| Crystal | Symmetry | System | Method | Remark | Result |
|---|---|---|---|---|---|
| Mn3CoP3 | Cmc21 | - | r²SCAN+rVV10 | the magnetic order is undecided | maximum atomic magnetic moment μ_max 3.26 Bohr magnetons; saturation magnetic polarisation Js 0.24 T; absolute spin polarisation at the Fermi level 1 %; FM stabilisation energy against the most favourable competing order -43 meV per magnetic atom |
| NbWO4 | P2/c | - | r²SCAN+U | - | maximum atomic magnetic moment μ_max 1.45 Bohr magnetons; saturation magnetic polarisation Js 0.00 T; FM stabilisation energy against the most favourable competing order -111 meV per magnetic atom |
| Mn4Al3Si5 | #99 | double counting: fixed, bands: r2scan, kelvin: 600 | r²SCAN+DMFT at 600 K with a fixed double counting | - | percentage of magnetic-ion-derived states at the poorer edge of the DMFT gap Eg, reported as 0 if Eg is zero or set by a wide band 0.00 % |
| NbFe2C2 | #164 | (101) slab | r2SCAN | - | surface formation energy 1.9 J/m² |